Calculated properties

PtGeSe4 (C2/m) | r2SCAN + spin-orbit coupling (remark: The undoped crystal's own electrons and holes change the coefficient by 10 μV/K or more up to 10¹⁸ per cm³ at 600 K and up to 10¹⁹ at 900 K, and the second set's often at heavier doping and lower temperature too. Those values hang on the gap, and on giving electrons and holes the same relaxation time. r2SCAN usually makes a gap too narrow. HSE06 gives these bands a gap of 0.94 eV) | undoped carriers of each sign (600 K) 2e+17 per cm³ | undoped carriers of each sign (900 K) 3.7e+18 per cm³
tetragonal Ba3Sc2S6 (barium scandium sulfide) (I4/mmm, tetragonal) | r2SCAN + spin-orbit coupling | undoped carriers of each sign (900 K) 2.3e+16 per cm³
monoclinic bismuth diselenide (C2/m, monoclinic) | r2SCAN + spin-orbit coupling (remark: The undoped crystal's own electrons and holes change the coefficient by 10 μV/K or more up to 10¹⁸ per cm³ at 600 K and up to 10¹⁹ at 900 K, and the second set's often at heavier doping and lower temperature too. Those values hang on the gap, and on giving electrons and holes the same relaxation time. r2SCAN usually makes a gap too narrow. HSE06 gives these bands a gap of 0.70 eV) | undoped carriers of each sign (300 K) 4.6e+14 per cm³ | undoped carriers of each sign (600 K) 2.3e+17 per cm³ | undoped carriers of each sign (900 K) 3.4e+18 per cm³
monoclinic Ge4S3Se (Pm, monoclinic) | r2SCAN + spin-orbit coupling (remark: The undoped crystal's own electrons and holes change the coefficient by 10 μV/K or more up to 10¹⁹ per cm³ at 900 K, and the second set's often at heavier doping and lower temperature too. Those values hang on the gap, and on giving electrons and holes the same relaxation time. r2SCAN usually makes a gap too narrow. HSE06 gives these bands a gap of 1.05 eV) | undoped carriers of each sign (600 K) 3.3e+16 per cm³ | undoped carriers of each sign (900 K) 9.1e+17 per cm³
monoclinic BaO8P2Pd (C2/m, monoclinic) | r2SCAN + spin-orbit coupling (remark: The undoped crystal's own electrons and holes change the coefficient by 10 μV/K or more up to 10¹⁸ per cm³ at 900 K, and the second set's often at heavier doping and lower temperature too. Those values hang on the gap, and on giving electrons and holes the same relaxation time. r2SCAN usually makes a gap too narrow. HSE06 gives these bands a gap of 2.62 eV) | undoped carriers of each sign (600 K) 2.6e+15 per cm³ | undoped carriers of each sign (900 K) 2.9e+17 per cm³
Heusler Ru2SnTi | HSE06 + spin-orbit coupling | undoped carriers of each sign (600 K) 2.9e+17 per cm³ | undoped carriers of each sign (900 K) 4.6e+18 per cm³
skutterudite rhodium triphosphide | r2SCAN + spin-orbit coupling (remark: The undoped crystal's own electrons and holes change the coefficient by 10 μV/K or more up to 10²⁰ per cm³ at 300 K, up to 10²⁰ at 600 K and up to 10²⁰ at 900 K, and the second set's often at heavier doping and lower temperature too. Those values, of which some even have their sign reversed, hang on the overlap, and on giving electrons and holes the same relaxation time. r2SCAN can close a real gap. HSE06 gives these bands no gap) | undoped carriers of each sign (300 K) 9.6e+19 per cm³ | undoped carriers of each sign (600 K) 1.2e+20 per cm³ | undoped carriers of each sign (900 K) 1.6e+20 per cm³
monoclinic As3Mg2PSn2 (C2, monoclinic) | HSE06 + spin-orbit coupling | undoped carriers of each sign (900 K) 2.1e+15 per cm³
3R-MoTe2 (R3m) | r2SCAN + spin-orbit coupling (remark: The undoped crystal's own electrons and holes change the coefficient by 10 μV/K or more up to 10¹⁹ per cm³ at 900 K, and the second set's often at heavier doping and lower temperature too. Those values hang on the gap, and on giving electrons and holes the same relaxation time. r2SCAN usually makes a gap too narrow. HSE06 gives these bands a gap of 1.18 eV) | undoped carriers of each sign (600 K) 3.9e+16 per cm³ | undoped carriers of each sign (900 K) 1.6e+18 per cm³
CaCu2O2 (I41/amd) | r2SCAN + spin-orbit coupling | undoped carriers of each sign (900 K) 3.8e+15 per cm³
monoclinic La5NO2S4 (C2/m, monoclinic) | r2SCAN + spin-orbit coupling | undoped carriers of each sign (900 K) 6.9e+15 per cm³
monoclinic tantalum diarsenide (C2/m, monoclinic) | HSE06 + spin-orbit coupling | undoped carriers of each sign (300 K) 2.8e+19 per cm³ | undoped carriers of each sign (600 K) 6.9e+19 per cm³ | undoped carriers of each sign (900 K) 1.2e+20 per cm³